Formula & System & Theory & Remark & ΔE$_B$(Zn 1s, initial state) with respect to the pristine-film Zn average [eV] & Initial-state zinc 1s core-electron binding energy minus that of the same atom without the defect [eV] \\
\hline
amorphous gallium zinc oxide with an atomic Ga:Zn ratio of 1:1 & Zn atom (bonded to 4 O; 3.68 Å from the defect) at an O vacancy holding two H (charge 0; as two H on metals; the missing O was bonded to 2 Ga and 2 Zn; nearest metals Ga at 1.9 Å, Zn at 2.3 Å, Zn at 2.7 Å, Zn at 3.0 Å and Ga at 3.0 Å) & DFT-r2SCAN & not checked against measurements; a learned potential made the glass; with the core hole its sign may differ & 0.45 & 0.12 \\